Computed values

r2SCAN+rVV10 run on Na3ScU2Te6 in C2/m finished: E_form = -1.23 eV atom⁻¹
DFT (r2SCAN) run on UPdSi in Pnma finished: E_form = -0.65 eV atom⁻¹
DFT (r2SCAN) run on Pd3In2As in Cmcm finished: E_form = -0.49 eV atom⁻¹
DFT (r2SCAN) run on V2Ni5Pt2 in P-1 finished: E_form = -0.24 eV atom⁻¹
DFT (r2SCAN) run on NaCoPu2N4 in Cmcm finished: E_form = -0.83 eV atom⁻¹
DFT (r2SCAN) run on Sc5PtGa4 in P4/mmm finished: E_form = -0.78 eV atom⁻¹
r2SCAN+rVV10 run on TlAgIn2Cl8 in R-3 finished: E_form = -1.24 eV atom⁻¹
DFT (r2SCAN) run on Pb8Zr5Ti3O24 in Pm finished: E_form = -2.63 eV atom⁻¹
r2SCAN+rVV10 run on Sr2PAt in R-3m finished: E_form = -1.58 eV atom⁻¹
DFT (r2SCAN) run on K3AuSn4 in Pmmn finished: E_form = -0.39 eV atom⁻¹
DFT (r2SCAN) run on Mg4Ni7Ge6 in Im-3m finished: E_form = -0.35 eV atom⁻¹
DFT (r2SCAN) run on GaCmTeO6 in P-31c finished: E_form = -2.15 eV atom⁻¹
r2SCAN+rVV10 run on CaY5Te6 in C2/m finished: E_form = -1.60 eV atom⁻¹
DFT (r2SCAN) run on NbFe4Ru in F-43m finished: E_form = -0.03 eV atom⁻¹
DFT (r2SCAN) run on NiTeSe3 in C2/m finished: E_form = -0.07 eV atom⁻¹
DFT (r2SCAN) run on Pd4AlGe in Pmc21 finished: E_form = -0.67 eV atom⁻¹
r2SCAN+U run on Ag2MnO2(PO4) in C2/m finished: E_form = -1.45 eV atom⁻¹
DFT (r2SCAN) run on Y4C2O in Imma finished: E_form = -1.26 eV atom⁻¹
DFT (r2SCAN) run on Sr4Au9In13 in P-6m2 finished: E_form = -0.56 eV atom⁻¹
r2SCAN+U run on FeAu2F8 in P21/c finished: E_form = -1.60 eV atom⁻¹
r2SCAN+rVV10 run on CsRb2MgCl5 in Immm finished: E_form = -2.31 eV atom⁻¹
r2SCAN+rVV10 run on Cs2Pb2O3 in I213 finished: E_form = -1.43 eV atom⁻¹
r2SCAN+rVV10 run on Ba3GdInS6 in R-3c finished: E_form = -2.13 eV atom⁻¹
DFT (r2SCAN) run on CaY2SnN in P4/mmm finished: E_form = -1.19 eV atom⁻¹
DFT (r2SCAN) run on MgTa2Rh3Sb3 in Cc finished: E_form = -0.66 eV atom⁻¹
r2SCAN+U+rVV10 run on Cs3AgMn2Br9 in P-3m1 finished: E_form = -1.44 eV atom⁻¹
DFT (r2SCAN) run on Pt5ZnAl2 in Cmmm finished: E_form = -0.83 eV atom⁻¹
DFT (r2SCAN) run on Li2MgN2H2 in Pbcn finished: E_form = -0.69 eV atom⁻¹
DFT (r2SCAN) run on Pd6ZnSb2 in P-62m finished: E_form = -0.46 eV atom⁻¹
r2SCAN+rVV10 run on CeBr3Cl in C2/m finished: E_form = -1.87 eV atom⁻¹
DFT (r2SCAN) run on V2Rh9Zn in P4/mmm finished: E_form = -0.35 eV atom⁻¹
r2SCAN+rVV10 run on Rb2SrPbSb2 in Ibam finished: E_form = -0.66 eV atom⁻¹